Computed values

Cu (Fm-3m), F_Cu + H_i defect complex, separated by 2.76 Å, 3 host atoms adjacent to both, 6 Cu around H, 108-site supercell by PBEsol on rescaled r2SCAN geometries (remark: not checked against measurements) => binding energy (positive if they attract) 0.053 eV
In (single atom) / free-standing pristine 1L GaS by HSE06+rVV10 on r2SCAN+rVV10 geometries (remark: the same calculation in r2SCAN+rVV10 missed its lab check) => binding energy (at its deepest site, against the free atom, positive if bound) 0.83 eV, energy relative to the free atom (at the transition state for passing through) 1.98 eV
Y on free-standing graphene with an N_4 divacancy (N substituting rim carbons) by RPBE on r2SCAN+rVV10 geometries (remark: the same calculation in r2SCAN+rVV10 missed its lab check) => binding energy (at its deepest site, against the free atom, positive if bound) 7.26 eV, energy relative to the free atom (at the transition state for passing through) -5.00 eV, energy relative to an adatom on the pristine sheet (at its deepest site) -6.31 eV, energy relative to an adatom on the pristine sheet (at the transition state for passing through) -4.05 eV
one Sr atom on free-standing graphene with a single C vacancy by RPBE on r2SCAN+rVV10 geometries (remark: the same calculation in r2SCAN+rVV10 missed its lab check) => binding energy (at its deepest site, against the free atom, positive if bound) 2.97 eV, energy relative to the free atom (at the transition state for passing through) 4.03 eV, energy relative to an adatom on the pristine sheet (at its deepest site) -2.60 eV, energy relative to an adatom on the pristine sheet (at the transition state for passing through) 4.39 eV
Ir (Fm-3m), C_i-N_i defect pair, 108-atom host supercell by RPBE on rescaled r2SCAN geometries (remark: not checked against measurements; may not be converged with the cell's size) => binding energy (of the most stable configuration found, positive if they attract) 0.047 eV
Ga adatom on a free-standing h-BN monolayer with a 21.8° 5-7 grain boundary with B-B bonds by r2SCAN+rVV10 (remark: this method missed its lab check) => binding energy (at its deepest site, against the free atom, positive if bound) 1.07 eV, energy relative to the free atom (at the transition state for passing through) 3.50 eV, energy relative to bulk Ga (at its deepest site) 1.96 eV, energy relative to bulk Ga (at the transition state for passing through) 6.53 eV, energy relative to an adatom on the pristine sheet (at its deepest site) -0.75 eV, energy relative to an adatom on the pristine sheet (at the transition state for passing through) 3.82 eV
single Sb atom on freestanding pristine monolayer 1H-NbS₂ by rev-vdW-DF2 (remark: the same calculation in r2SCAN+rVV10 missed its lab check) => binding energy (at its deepest site, against the free atom, positive if bound) 2.94 eV, energy relative to the free atom (at the transition state for passing through) 2.11 eV, energy relative to bulk Sb (at its deepest site) -0.02 eV, energy relative to bulk Sb (at the transition state for passing through) 5.03 eV
one Ir atom on free-standing pristine monolayer 1H-MoTe2 by rev-vdW-DF2 on r2SCAN+rVV10 geometries (remark: the same calculation in r2SCAN+rVV10 missed its lab check) => binding energy (at its deepest site, against the free atom, positive if bound) 5.51 eV, energy relative to the free atom (at the transition state for passing through) -3.37 eV
Li (single atom) / free-standing pristine 1L GaSe by RPBE on r2SCAN+rVV10 geometries (remark: the same calculation in r2SCAN+rVV10 missed its lab check; may not be converged) => binding energy (at its deepest site, against the free atom, positive if bound) 0.89 eV, energy relative to the free atom (at the transition state for passing through) 0.14 eV
Mo (Im-3m), Al_Mo–F_Mo pair (with F off-center), cell with 108 lattice sites, actual separation 2.45 Å, nominal site separation 2.73 Å, 1 bridging host atom, F 4-fold coordinated to Mo by PBEsol on rescaled r2SCAN geometries (remark: the same calculation in r2SCAN missed its lab check on indium's pairs in Cu and Ag; may include binding to the vacancy beside F) => binding energy (positive if they attract) 0.294 eV
one Fe atom on suspended single-layer 1H-WSe₂ with two vertically aligned Se vacancies, one per face by HSE06+rVV10 on r2SCAN+rVV10 geometries (remark: the same calculation in r2SCAN+rVV10 missed its lab check) => binding energy (at its deepest site, against the free atom, positive if bound) 2.86 eV, energy relative to the free atom (at the transition state for passing through) -0.53 eV, energy relative to an adatom on the pristine sheet (at its deepest site) -2.52 eV, energy relative to an adatom on the pristine sheet (at the transition state for passing through) -0.19 eV
one Re atom on free-standing monolayer h-BN with a four-atom hole (one N and its three neighbours) by r2SCAN+rVV10 (remark: this method missed its lab check; a second code binds it more weakly) => binding energy (at its deepest site, against the free atom, positive if bound) 10.21 eV
one Cs atom on substrate-free graphene with a complex of one C vacancy and 3 N substitutionals on its rim sites by HSE06+rVV10 on r2SCAN+rVV10 geometries (remark: the same calculation in r2SCAN+rVV10 missed its lab check) => binding energy (at its deepest site, against the free atom, positive if bound) 3.60 eV, energy relative to the free atom (at the transition state for passing through) 8.31 eV, energy relative to an adatom on the pristine sheet (at its deepest site) -1.95 eV, energy relative to an adatom on the pristine sheet (at the transition state for passing through) 9.96 eV
one Cu atom on free-standing monolayer 1H-WS2 with two neighbouring S vacancies in the upper face by rev-vdW-DF2 on r2SCAN+rVV10 geometries (remark: the same calculation in r2SCAN+rVV10 missed its lab check) => binding energy (at its deepest site, against the free atom, positive if bound) 2.79 eV, energy relative to the free atom (at the transition state for passing through) 1.49 eV, energy relative to an adatom on the pristine sheet (at its deepest site) -1.68 eV, energy relative to an adatom on the pristine sheet (at the transition state for passing through) 2.60 eV
one Ta atom on unsupported monolayer h-BN with one missing B atom by HSE06+rVV10 on r2SCAN+rVV10 geometries (remark: the same calculation in r2SCAN+rVV10 missed its lab check) => binding energy (at its deepest site, against the free atom, positive if bound) 12.05 eV, energy relative to the free atom (at the transition state for passing through) -10.84 eV, energy relative to an adatom on the pristine sheet (at its deepest site) -11.37 eV, energy relative to an adatom on the pristine sheet (at the transition state for passing through) -10.16 eV
one Ti atom on free-standing monolayer h-BN with a single N vacancy by rev-vdW-DF2 on r2SCAN+rVV10 geometries (remark: the same calculation in r2SCAN+rVV10 missed its lab check; a lower state that displaces an atom of the sheet isn't counted) => binding energy (at its deepest site, against the free atom, positive if bound) 3.31 eV, energy relative to an adatom on the pristine sheet (at its deepest site) -2.40 eV
one Zr atom on suspended single-layer 1H-TaS₂ with two vertically aligned S vacancies, one per face by r2SCAN+rVV10 on rev-vdW-DF2 geometries (remark: this method missed its lab check; noisy, as this method makes the sheet falsely magnetic) => binding energy (at its deepest site, against the free atom, positive if bound) 6.93 eV, energy relative to the free atom (at the transition state for passing through) -4.26 eV, energy relative to an adatom on the pristine sheet (at its deepest site) -0.14 eV, energy relative to an adatom on the pristine sheet (at the transition state for passing through) 2.53 eV
single Cu atom on freestanding 1T-HfSe₂ monolayer with one Se vacancy in the top Se layer by r2SCAN+rVV10 (remark: this method missed its lab check) => binding energy (at its deepest site, against the free atom, positive if bound) 3.71 eV, energy relative to the free atom (at the transition state for passing through) -2.72 eV, energy relative to bulk Cu (at its deepest site) 0.43 eV, energy relative to bulk Cu (at the transition state for passing through) 1.41 eV, energy relative to an adatom on the pristine sheet (at its deepest site) -0.84 eV, energy relative to an adatom on the pristine sheet (at the transition state for passing through) 0.15 eV
single Mo atom on unsupported graphene with a 5-7-7-5 Stone-Wales defect by RPBE on r2SCAN+rVV10 geometries (remark: the same calculation in r2SCAN+rVV10 missed its lab check) => binding energy (at its deepest site, against the free atom, positive if bound) 1.36 eV, energy relative to the free atom (at the transition state for passing through) 1.40 eV, energy relative to an adatom on the pristine sheet (at its deepest site) -1.53 eV, energy relative to an adatom on the pristine sheet (at the transition state for passing through) 1.22 eV
Al (Fm-3m), Ti-P complex formed by replacing two Al atoms with one Ti and one P, 108-site supercell, pair separation 4.18 Å, lattice-site separation 3.99 Å, 4 common host neighbors by RPBE on rescaled r2SCAN geometries (remark: the same calculation in r2SCAN missed its lab check on indium's pairs in Cu and Ag; takes r2SCAN's k-mesh correction, which is too large for this functional) => binding energy (positive if they attract) 0.102 eV
one K atom on suspended single-layer 1H-WS₂ containing one W vacancy by rev-vdW-DF2 on r2SCAN+rVV10 geometries (remark: the same calculation in r2SCAN+rVV10 missed its lab check) => binding energy (at its deepest site, against the free atom, positive if bound) 3.04 eV, energy relative to the free atom (at the transition state for passing through) -0.10 eV, energy relative to an adatom on the pristine sheet (at its deepest site) -1.86 eV, energy relative to an adatom on the pristine sheet (at the transition state for passing through) 1.08 eV
one Li adatom on unsupported graphene with a four-atom hole (a C and its three first neighbours) whose 6 dangling bonds are each passivated by one H by RPBE on r2SCAN+rVV10 geometries (remark: the same calculation in r2SCAN+rVV10 missed its lab check) => binding energy (at its deepest site, against the free atom, positive if bound) 1.73 eV, energy relative to the free atom (at the transition state for passing through) -1.17 eV, energy relative to an adatom on the pristine sheet (at its deepest site) -0.70 eV, energy relative to an adatom on the pristine sheet (at the transition state for passing through) -0.14 eV
single Cr atom on suspended pristine single-layer h-BN, 6% biaxial tension applied by RPBE on r2SCAN+rVV10 geometries (remark: the same calculation in r2SCAN+rVV10 missed its lab check) => binding energy (at its deepest site, against the free atom, positive if bound) -0.07 eV, energy relative to the free atom (at the transition state for passing through) 4.25 eV
one Pd atom on free-standing monolayer h-BN with a single B vacancy, at 4% biaxial tension by r2SCAN+rVV10 (remark: this method missed its lab check) => binding energy (at its deepest site, against the free atom, positive if bound) 6.06 eV, energy relative to the free atom (at the transition state for passing through) -5.08 eV, energy relative to bulk Pd (at its deepest site) -1.62 eV, energy relative to bulk Pd (at the transition state for passing through) -0.64 eV, energy relative to an adatom on the pristine sheet (at its deepest site) -4.55 eV, energy relative to an adatom on the pristine sheet (at the transition state for passing through) -3.58 eV